Simulation summary

Task: estimate the optB86b-vdW on r2SCAN geometries result for a Co substitutional on Ru (CoRu) in cubic ruthenium monosilicide (RuSi) [#221] (remark: a structure wasn't relaxed in its final electronic state).
Answer: local magnetic moment on Co 0 μB

Task: estimate the GGA-PBEsol result for the Co solute atom at the (0001) surface of hexagonal elemental ruthenium (Ru) [#194] (unreconstructed, with the B step (close-packed, with a triangular microfacet), on the vicinal (01-19) surface with terraces 10.5 Å wide on average, between A and B steps in turn, one Co per 8.1 Å of step, with Co as an adatom on the terrace, in an hcp hollow).
Answer: local magnetic moment on Co 1.6 μB

Task: estimate the RPBE on r2SCAN geometries result for Co migration by the vacancy mechanism in ZrC [Fm-3m] (on C's site, paired with a vacancy of C).
Answer: magnetic moment of Co at the transition state 0 μB